Computed values

layer-ordered wurtzite AlN with dopants filling adjoining basal planes in succession (Mg on 12.5% and Hf on 12.5% of all cation sites), stress-free, Al36Mg6Hf6N48 cell; HSE (remark: not checked against measurements); a-axis lattice parameter: 3.180 Å; lattice parameter c: 5.120 Å
gas-phase reaction TeF2 + H2O → TeF(OH) + HF; CCSD(T)//PBE0-D3(BJ) (remark: not checked against measurements); heat of reaction at 298 K (ΔH, negative if exothermic): -1.5 kJ mol⁻¹